the reaction CCHC* → CHC* + C* on Ru(0001) precovered with 3.9 CN per nm², 1.02 nm² cell / harmonic transition-state theory on r2SCAN+rVV10//rev-vdW-DF2 (remark: the same calculation in rev-vdW-DF2 missed its lab check on clean surfaces' barriers; the layer rearranges into a higher form than its reference, and a lower one may exist) / log10(k1/s⁻¹), forward step, T = 200 °C: 2.2 / log10(k1/s⁻¹), forward step, T = 300 °C: 4.2 / log10(k1/s⁻¹), forward step, T = 400 °C: 5.6
Cu at the bcc Mo Σ3(110) twist grain boundary, A = 0.84 nm² per solute / RPBE (remark: the same calculation in r2SCAN missed its lab check) / segregation energy at the preferred site with respect to the substitutional position in bulk Mo (negative = exothermic): -0.25 eV
the reaction CH3CH2CH2C* → CH3CH2CHC* + H* on Si-terminated ZrSi2(021) (axes c < a < b) / harmonic transition-state theory on rev-vdW-DF2 (remark: this method missed its lab check on barriers) / log10(k1/s⁻¹), forward step, T = 200 °C: 5.9 / log10(k1/s⁻¹), forward step, T = 300 °C: 7.1 / log10(k1/s⁻¹), forward step, T = 400 °C: 7.9 / 300 °C reverse rate constant per site at unit coverages, log10(k/s⁻¹): 6.9
the Σ3 (11 11 -7)/(-1 -1 17)[1-10] asymmetric tilt grain boundary in fcc Cu / r2SCAN + Landauer transport (remark: this method missed its lab check) / Sharvin-corrected specific resistance: 0.120 fΩ m² / R̄ (incident from (11 11 7̄) grain): 12.4 % / R̄ (incident from (1̄ 1̄ 17) grain): 11.2 % / area-normalised Landauer conductance, G/A: 0.9879 ×10¹⁵ S/m²
diamond (C), Pt_C defect, defect density 1e20 cm-3, -1 charge state, 3 unpaired spins, electron-phonon scattering not included / PBEsol (partly with r2SCAN force constants) + T-matrix and Boltzmann transport (remark: the same calculation in r2SCAN missed its lab check on dopants that give free carriers; leaves out scattering by the defect's spin or reorientation; from a small supercell, whose images affect the defect strongly) / average phonon-defect relaxation rate 1/τ at 4 THz, force-constant change only: 0.22 ns⁻¹ / average phonon-defect relaxation rate 1/τ at 6 THz, force-constant change only: 1.2 ns⁻¹ / average phonon-defect relaxation rate 1/τ at 8 THz, force-constant change only: 4.2 ns⁻¹ / average phonon-defect relaxation rate 1/τ at 12 THz, force-constant change only: 55 ns⁻¹ / average phonon-defect relaxation rate 1/τ at 16 THz, force-constant change only: 170 ns⁻¹ / average phonon-defect relaxation rate 1/τ at 24 THz, force-constant change only: 110 ns⁻¹
baddeleyite-type HfO₂, Ruᵢ defect, charge +1, spin 1/2, about Ci symmetry, nucleus: Hf with 7 O at 2.04 to 2.24 Å, 7.03 Å from the atom with the most spin, mean of 2 alike / PBEsol on HSE06 geometries (remark: hardly checked against measurements for such a metal; the isotropic part lacks core polarization) / isotropic hyperfine coupling constant of ¹⁷⁷Hf: 2.55 MHz / ¹⁷⁷Hf dipolar HFC A_dip (A∥ = A_iso + 2A_dip): 0.11 MHz
gas-phase dissociative ionization e⁻ + SiMe2Br2 → SiMeBr2⁺ + CH3 + 2 e⁻ / B2GP-PLYP-D3(BJ)//ωB97X-D3(BJ) (remark: not checked against measurements) / thermochemical threshold at 0 K: 10.91 eV
gaseous FeCl, name: iron monochloride / ωB97M-V//ωB97X-D3(BJ) (remark: a ground state's spin is unsure) / E(cation//cation) − E(cation//neutral): -0.15 eV / ΔE_relax (anion, neutral geometry → anion geometry): -0.04 eV
originally adsorbate-free amorphous InGaZnO₄ following an uptake of 7.7 HBr per nm², reaction HBr(g) → HBr(surface, split or whole), A = 1.16 nm² per surface cell / RPBE//r2SCAN+rVV10 (remark: not checked against measurements; a rebuilt layer, which a real surface needn't reach; one patch of a glass that a learned potential made) / mean differential reaction energy over the range from zero to this coverage: -1.24 eV / average ΔE of reaction over the coverage range from 6.0 per nm² to the present coverage: -0.88 eV
hydroxylated monoclinic ZrO2(-111), with 4.5 bridging OH per nm², surface Zr atom (bonded to 6 O; 1.8 Å below the adsorbate-free surface's top heavy atom) beside reacted HfCp(NMe2)3 (turned into C11H24HfN3 (with H from the slab, on O)), coverage 0.75 per nm² / r2SCAN on r2SCAN+rVV10 geometries (remark: other products may be lower; less sure, as electrons probably drifted into a level that the hole pulls down) / Bader charge on core-ionised Zr, counting the hole's positive charge: 2.63 e
wurtzite AlN, Si_N defect, spin-polarized, total moment 2 μB at charge state +3 and 3 μB at charge state +2 / DD-r2SCAN (remark: one charge is never the lowest (negative U); the spin is unsure) / total mass-weighted distortion ΔQ (+3/+2): 5.69 amu^½ Å / largest atomic displacement between the +3 and +2 charge states: 0.69 angstrom
non-crystalline In–Ga–Zn oxide with [In]:[Ga]:[Zn] = 3:2:1, O atom (bonded to 3 In and 1 Zn; 3.76 Å from the defect) at interstitial H (charge -1; as a hydroxyl; nearest metals Ga at 2.3 Å, Zn at 2.5 Å, Ga at 2.6 Å, In at 2.8 Å and In at 2.8 Å) / DFT (r2SCAN) (remark: such values missed their lab check; a learned potential made the glass; metals trap two of the electrons, and in HSE06 such forms are almost never as stable as charge +1; includes a lasting rearrangement of the glass) / oxygen-17 quadrupolar coupling C_Q: 3.02 MHz / electric field gradient asymmetry parameter: 0.31